Computed values

optB88-vdW//rev-vdW-DF2 gives the reaction Ru(chd)(CO)3* → Ru(CO)3* + chd* on Ru(0001) precovered with 7.5 O per nm² (1.59 nm² cell, chd: 1,3-cyclohexadiene) (remark: the same calculation in rev-vdW-DF2 missed its lab check on clean surfaces' barriers; only an estimate, as no saddle converged; the clean surface's value is doubtful) an energy of the transition state less that on the clean surface, both relative to the gas of 1.80 eV.
optB88-vdW//rev-vdW-DF2 predicts that boron-assisted abstraction MoF₆* + B* → MoF₅* + BF* on Mo(110) precovered with 23.2 B per nm² (supercell area of 1.12 nm²) (remark: the same calculation in rev-vdW-DF2 missed its lab check on clean surfaces' barriers; only an estimate, as no saddle converged; it binds differently on the clean surface; the top lies below the separated reactants or products) has an energy of the transition state less that on the clean surface, both relative to the gas of 0.46 eV.